DFT results

| crystal | system | theory | remark | result |
|---|---|---|---|---|
| gas-phase dissociation AlEt2 → AlEt + C2H5 | - | B2GP-PLYP-D3(BJ)//ωB97X-D3(BJ) | not checked against measurements | bond dissociation energy D_0 1.64 eV |
| amorphous InGaZnO₄ with a low mass density of 5.53 g cm⁻³ | O atom (bonded to 2 In and 1 Ga; 2.50 Å from the defect) at interstitial H (charge +1; as a hydroxyl; nearest metals In at 2.6 Å, Zn at 2.7 Å, In at 2.8 Å, Ga at 3.0 Å and In at 3.1 Å) | HSE06 on r2SCAN geometries | such values missed their lab check; a learned potential made the glass | oxygen-17 quadrupolar coupling C_Q 5.54 MHz |
| wet-etch step in which aqueous F⁻ breaks the Y-O bond of the Y₂O₃ cluster model Y(OH)₂(H₂O)-OY(OH)₂(H₂O) | 3 further explicit waters, etchant at 1 mol/L, a path on which the metal first binds the new group | PBE0-D3(BJ)/SMD//B3LYP-D4 | this method missed its lab check; the metal has fewer neighbors than in many solids, so may react far more easily than its film; the metal may hold too few waters; ωB97M-V's barriers on metals are below measured ones; forms with a further bridge, which can be much lower, were left out | ΔG‡ at 25 °C (maximum rise in G from the reactants or any prior minimum) 54.2 kJ mol⁻¹; log10 of the Eyring rate constant per bond (s⁻¹) at 25 °C and 1 M etchant 3.3 |
| amorphous indium gallium zinc oxide with an atomic ratio of In:Ga:Zn = 2:1:1 | O atom (bonded to 3 In and 1 Zn at 2.01 to 2.21 Å), defect-free, quenched sample 7 | HSE06 on r2SCAN geometries | such values missed their lab check; a learned potential made the glass | oxygen-17 quadrupolar coupling C_Q -1.65 MHz |